Simulation summary

a (133)-oriented BaCu2P4 surface in Fddd, No. 70 was studied in r2SCAN, where its workfunction equals 3.87 eV.
ScGaO3 in Pna21 was studied in r²SCAN, of the electrons alone, at long wavelengths, where its birefringence Δn equals 0.050 and its refractive index equals 2.000.
Within HSE06, Li2PrBO4 in I-42m, No. 121 (remark: 4f levels left out) is found to have a theoretical minimum direct energy gap of 5.93 eV.
Within HSE06, V3(PO4)2 in P2_1/c, No. 14 is found to have a theoretical minimum direct energy gap of 3.89 eV, a crystallographic density Dx of 3.76 g cm⁻³ and a formation energy ΔEcp relative to the most competing phases of 30 meV/atom.
NiRu3Os6Cu6Zn2H2 in P3m1, No. 156 was studied in r2SCAN, where its crystallographic density Dx equals 13.87 g cm⁻³, its formation energy ΔEcp relative to the most competing phases equals 69 meV/atom, its energy of cohesion equals 5.14 eV atom⁻¹ and its density of states at the Fermi level equals 0.45 per eV per atom.
LaSeF in P6_3/mmc, No. 194 was studied in HSE06, where its V/N equals 21.1 Å³/atom.
Within RPBE, a (001)-oriented Pt5Au3Zn4 surface in P2/m, No. 10 (remark: relaxed again to a volume 10% larger than its try's) is found to have a RPBE adsorption energy of H of -0.22 eV, a RPBE adsorption energy of S of -0.28 eV and a ΔE_H* − ΔE_S* (RPBE) of 0.06 eV.
Within r2SCAN, Tl4MnRu3O14 in R-3m, No. 166 is found to have a V/N of 11.9 Å³/atom.
Within r²SCAN+rVV10, BiRu2O6 in P-31m, No. 162 is found to have a formation energy of -1.20 eV atom⁻¹.
Within r2SCAN, Al2(CN2)3 in Imm2 is found to have a V/N of 22.8 Å³/atom.
Within revTPSS, OsIrAl3 in Cmcm, No. 63 is found to have a V/N of 13.6 Å³/atom.
a (010)-oriented TlV8Se14S2 surface in Pmm2, No. 25 (another cut of the same face) was studied in r2SCAN (remark: may be polar), where its surface formation energy equals 0.06 J/m2.
Within r2SCAN, Mg2TaN3 in P2_1/c, No. 14 is found to have a G-modulus of 146 GPa and a Young's modulus (Y) of 345 GPa.
Within HSE06, Ag2BeSiSeS3 in Pc is found to have a theoretical Eg of 3.20 eV.
Within r2SCAN, the (21-1) surface of Y2HfSnW2O12 in P2 is found to have a surface formation energy of 0.79 J/m2.
Within r2SCAN, Sr3Hf2Ta2N8 in C2/m, No. 12 is found to have a net magnetic moment μ of 0.00 Bohr magnetons per atom.